Computed values

P at a Σ = 13 (510)[001] symmetric tilt GB in body-centred cubic Mo (Γ = 1/0.76 atoms/nm²) was studied in GGA-PBEsol (remark: the same calculation in r2SCAN missed its lab check), where its segregation energy from a substitutional site in bulk Mo (negative if bound) (most stable site) equals -2.25 eV. Within r²SCAN, Sn at the Mo/TiN coincidence phase boundary, (110) plane of Mo against the Ti-terminated (111) plane of TiN (on the highest-compression Mo site, 1 solute per 0.98 nm², 14:13 surface-cell ratio, 0.8° in-plane rotation, TiN under 0.2% and -2.7% strain) (remark: not checked against measurements; an idealized interface, with no sites tried inside the TiN) is found to have a segregation energy from a substitutional site in bulk Mo (negative if bound) of 0.13 eV.